DFT-LDA gives the polar Pca2₁ phase of HfO2 with 6.25 cat.% Ce ((111)-oriented film at +2% epitaxial strain, biaxial, one Hf30Ce2O64 special quasirandom structure, uniform switching through the Pbcm phase, oxygen ions passing through the cation planes) (remark: the same calculation in r2SCAN+rVV10 missed its lab check; real films switch at far lower fields) an intrinsic coercive field from the path's steepest slope (forward) of 18.9 MV/cm and an intrinsic coercive field from the path's steepest slope (backward) of 19.6 MV/cm.
rev-vdW-DF2//r2SCAN+rVV10 predicts that GeH4 adsorbed on hydroxylated α-Al2O3(0001) with 15.3 × 10¹⁴ bridging OH per cm² (molecularly adsorbed at 0.73 per nm²) (remark: not checked against measurements) has an adsorption energy (negative if bound) of -0.25 eV.
HSE06 on r2SCAN geometries predicts that a Zn atom (bonded to 4 O; 3.10 Å from the defect) at an O vacancy holding two H (charge +2; as one H on metal and a hydroxyl; the missing O was bonded to 2 Ga and 1 Zn; nearest metals Ga at 1.8 Å, Zn at 2.0 Å, Ga at 2.7 Å, Zn at 3.1 Å and Zn at 3.6 Å) in InGaZnO4 (amorphous, low density, 5.24 g/cm³) (remark: such values missed their lab check; a learned potential made the glass) has a quadrupole coupling C_Q of ⁶⁷Zn of 39.4 MHz.
PBE0-D3(BJ)//ωB97X-D3(BJ) predicts that the gas-phase dissociative electron attachment e⁻ + Mo(C4H6)(CO) → Mo(CO)⁻ + 1,3-C4H6 (ligand: butadiene) (remark: not checked against measurements; a ground state's spin is unsure) has a thermochemical threshold energy at 0 K of 2.11 eV.
r2SCAN meta-GGA predicts that Si-site Ag (Ag_Si) in β-Si3N4 (spin state with total moment 4 μB for defect charge +1 and 3 μB for defect charge 0) (remark: the spin is unsure; one charge would lose its carrier to a band) has a mass-weighted displacement ΔQ between the charge states (+1/0) of 0.93 amu^½ Å and a largest displacement of an atom between the charge states (+1/0) of 0.07 Å.
ωB97M-V//ωB97X-D3(BJ) gives the gas-phase insertion Ti(N(CH3)2)2Cl2 + SiH2 → Ti(N(CH3)2)2(SiH2Cl)Cl (remark: this method missed its lab check on transition metals' reaction enthalpies) a reaction enthalpy at 298 K of -147.1 kJ/mol, a Gibbs energy of reaction at 100 °C and 1 bar of -87.5 kJ/mol, a Gibbs energy of reaction at 200 °C and 1 bar of -70.6 kJ/mol, a Gibbs energy of reaction at 300 °C and 1 bar of -53.8 kJ/mol and a Gibbs energy of reaction at 400 °C and 1 bar of -37.0 kJ/mol.
ωB97X-D3(BJ) gives gaseous HfF4(NCMe)⁺ (doublet, rearranged, cation of: (acetonitrile)tetrafluorohafnium) a zero-point energy of 1.529 eV.
ωB97M-V/C-PCM//B3LYP-D4 with no outer waters and a literature proton hydration energy predicts that C3H11N2⁺ = C3H10N2 + H⁺ in aqueous solution (ligand, in any protonation state: 1,3-diaminopropane) (remark: the same calculation in ωB97M-V/SMD missed its lab check) has a pKa at 25 °C of 9.3.
rev-vdW-DF2 gives a stack of MoSe2, WSe2 and WSe2 (bottom to top) in AbA BcB AbA stacking (stacking notation starts at the bottom, capitals mark anions, common in-plane lattice imposed on the layers) (remark: not checked against measurements) a spacing between the facing atomic planes of layers 1 and 2 (from the bottom) of 3.170 Å and a spacing between the facing atomic planes of layers 2 and 3 (from the bottom) of 3.183 Å.
B2GP-PLYP-D3(BJ)//ωB97X-D3(BJ) predicts that the gas-phase dissociative ionization e⁻ + BMeBr2 → BMeBr⁺ + Br + 2 e⁻ (remark: not checked against measurements) has a thermochemical threshold energy at 0 K of 10.92 eV.
r2SCAN+rVV10//rev-vdW-DF2 gives CHCCHCC* → CHCC* + CHC* on Al/Ir-terminated IrAl(110) (remark: not checked against measurements) a reaction energy (each species adsorbed separately) of 1.06 eV.
BEEF-vdW on rescaled rev-vdW-DF2 geometries predicts that one In atom filling a single Ta vacancy 4.0 Å beneath the Al-terminated (110) facet of Al3Ta (remark: the same calculation in rev-vdW-DF2 missed its lab check on pure metals) has a substitution energy (In taken from gaseous InH3 minus 3/2 H2, Ta returned to solid Ta) of 0.70 eV.
HSE06 ΔSCF on r2SCAN geometries predicts that Sn on Si's site next to interstitial H in alpha-quartz SiO2 (P3221) (charge +1, atom: O with 1 H at 1.00 Å, 1 Si at 1.71 Å and 1 Sn at 2.09 Å, 1.0 Å from the defect) (remark: such values missed their lab check) has a core-level O 1s binding-energy shift (relative to the perfect crystal) of 3.11 eV.
HSE06 hybrid DFT predicts that the Cu-vacancy pair (Cu_Zn–V_O) in zincite (ZnO) (charge +2, spin 1/2, about Cs symmetry, nucleus: O with 1 Cu at 1.85 Å and 3 Zn at 1.97 to 2.02 Å, 1.85 Å from the atom with the most spin, mean of 2 alike) has a net p spin on the atom (in its PAW sphere) of 0.058 electrons.
PBE0-D3(BJ)//ωB97X-D3(BJ) predicts that the loss of F⁻ from CrOF3 on gas-phase electron attachment to leave neutral CrOF2 (remark: not checked against measurements) has a thermochemical threshold energy at 0 K of 0.20 eV.
r2SCAN-D4//ωB97X-D3(BJ) predicts that the gas-phase oxidative addition RhCp + HI → RhHCpI (remark: the same calculation in ωB97M-V missed its lab check on activation energies) has an activation enthalpy at 298 K (from separated reactants, triplet path) of -85.5 kJ/mol.